With HSE06-D3(BJ)//r2SCAN+rVV10, we obtain for the etch step (*N)2(*NH)SiCl + HF(g) + HF(g) → (*N)(*NH)SiClF + *NH + HF(g) (HF breaking the Si-N back bond (to *N), with a second HF as the proton's relay) on β-Si3N4(0001) with 6.0 Cl and 6.0 NH per nm² (1.50 nm² cell) (remark: one edge is a state of the slab's back) a calculated gap of the thin slab with its surface states (before the step) of 4.97 eV, a highest occupied level of the slab (before the step, relative to vacuum) of -7.07 eV, a lowest unoccupied level of the slab (before the step, relative to vacuum) of -2.10 eV, a calculated gap of the thin slab with its surface states (after the step, with any gaseous product gone) of 4.97 eV, a highest occupied level of the slab (after the step, with any gaseous product gone, relative to vacuum) of -7.16 eV and a lowest unoccupied level of the slab (after the step, with any gaseous product gone, relative to vacuum) of -2.19 eV. Calculations on Hf on Y's site next to interstitial O in cubic Y2O3 (space group Ia-3) (charge 0, spin 1/2, on the Y site with 6 O at a mean 2.28 Å, about C1 symmetry, nucleus: Y with 7 O at 2.24 to 2.49 Å, 2.29 Å from the atom with the most spin) with r2SCAN on HSE06 geometries (remark: this charge is never the stable one) yield a net spin on the atom (in its Voronoi cell) of -0.005 electrons. With ωB97X-D3(BJ), we obtain for the gas-phase ligand exchange MoO2(acac)2 + SiH(CH3)3 → MoH(O)2(acac) + Si(CH3)3(OC(CH3)(CHC(CH3)(O))) (acac: acetylacetonate) a Mo-H distance (new bond in the first product) of 1.70 Å, a Mo-H Mayer bond order (new bond in the first product) of 0.92, a Hirshfeld charge on the Mo in the first product of 0.86 e, a Si-O distance (new bond in the second product) of 1.68 Å, a Si-O Mayer bond order (new bond in the second product) of 1.01 and a Hirshfeld charge on the Si in the second product of 0.45 e. With rev-vdW-DF2, we obtain for H absorbed interstitially just beneath the RuAl(110) surface with Al/Ru termination (weakest-bound of 8 H_ads per cell (10.5 nm⁻²) taken to its lowest-energy site with depth between 2.15 and 4.3 Å, the rest remaining H_ads) a height of H above the clean surface's top atoms of -3.61 Å, a distance from H to the nearest Ru of 1.67 Å, a distance from H to the nearest Al of 1.84 Å, a distance from H to the nearest other H of the layer of 5.24 Å and a Bader charge of H of -0.50 e. Calculations on the point defect Ca<sub>Al</sub> in monoclinic ordered Sc<sub>0.125</sub>Al<sub>0.875</sub>N (space group Cm) (alloy with ordered site occupancy, 2a crystallographic site with 4 adjacent nitrogen atoms, 1.91 Å away on average) with HSE06 (remark: the host's gap may be too narrow; not checked against measurements) yield a transition level above valence band (+1/0) of 0.45 eV, a transition level below conduction band (+1/0) of 4.90 eV, a transition level above valence band (0/-1) of 1.04 eV and a transition level below conduction band (0/-1) of 4.31 eV. With r2SCAN+rVV10, we obtain for the etch step (*Si)(*SiH)2Si• + C2F6(g) → (*Si)(*SiH)2SiF + CF3(CF2)(g) (the dangling bond taking F from C2F6) on slab of Si(110) whose top-layer atoms are each capped with one H (supercell cross-section 1.25 nm²) a zero-point correction to the activation barrier (from the adsorbed state) of -0.07 eV, a zero-point correction to the transition-state energy (relative to the separated reactants) of -0.06 eV, a zero-point correction to the adsorption energy before reaction of 0.01 eV and a zero-point correction to the reaction energy (from the separated reactants to the separated products) of -0.05 eV. With PBE0-D3(BJ)//ωB97X-D3(BJ), we obtain for the gas-phase ion-pair formation e⁻ + TiCl3(dmae) → TiCl2(dmae)⁺ + Cl⁻ + e⁻ (dmae: 2-dimethylaminoethoxo) (remark: not checked against measurements) a thermochemical threshold energy at 0 K of 6.63 eV. With PW6B95-D3(BJ) on a saddle from the learned potential OrbMol-v2, we obtain for the gas-phase ligand exchange MgCp2 + Al(CH3)3 → Mg(CH3)Cp + Al(CH3)2Cp (remark: not checked against measurements; DFT didn't confirm this saddle) a transition-state electronic energy relative to the separated reactants (singlet path, step 1 of 2) of -29.2 kJ/mol. Calculations on the band of the bend of OH bonded to Si (the highest in wavenumber of 3 such; one mode per cell) at the reacting site before the step Hf-O-H* + TiCl4 → Hf-O-TiCl3* + HCl (earlier: HfCl4 binds at O-H and loses Cl as HCl, then H2O replaces the grafted group's Cl with OH, releasing HCl (three times)) on α-cristobalite SiO2(101) with 4.9 single silanols per nm² (1.6 nm² cell) with rev-vdW-DF2 (remark: not checked against measurements) yield an infrared intensity (per cell, field normal to the surface) of 33 km/mol. Calculations on an indium dangling bond with two P neighbours and one O neighbour plus an added Cl atom, near a HfO<sub>2</sub>/InP(001) (In-terminated) interface (site in InP, distance to interface 2 = 1.0 Å, lower (001) face terminated by cations, next to HfO<sub>2</sub>) with HSE06 (remark: one site in one model; the site was built around H, so may be tight; a lower structure may be missing; the passivant also bonds to other atoms; not checked against measurements) yield a binding energy (positive if bound) relative to a free Cl atom (Fermi level at the VBM of InP) of 2.58 eV, a binding energy (positive if bound) relative to a free Cl atom (Fermi level at mid-gap of InP) of 2.25 eV and a binding energy (positive if bound) relative to a free Cl atom (Fermi level at the CBM of InP) of 2.91 eV. Calculations on the reaction O-H* + Zr(OtBu)4 → O-Zr(OtBu)3* + tBuOH (first ligand exchange) on hydroxylated monoclinic-phase ZrO<sub>2</sub>(-111) at 4.5 bridging OH per nm² (slab area 1.33 nm² per cell) with rev-vdW-DF2//r2SCAN+rVV10 (remark: not checked against measurements; includes a rearrangement of the surface) yield an adsorption energy before reaction (negative if bound) of -2.17 eV. Calculations on an F atom (in F5W; bonded to W; accepting an H bond from O; one of 4 alike) of the adsorbed product of the step O-H* + WF6 → O-WF5* + HF on hydroxylated SnO<sub>2</sub>(110) surface of rutile carrying 4.7 terminal plus 4.7 bridging OH per nm² (at a coverage of 0.78/nm²) with HSE06 ΔSCF on r2SCAN+rVV10 geometries (remark: its lab check passed, but had no case like this; the product may have lower forms) yield a core-level F 1s binding energy (from the vacuum level of the adsorbate-free surface, calibrated to one measured line) of 691.05 eV.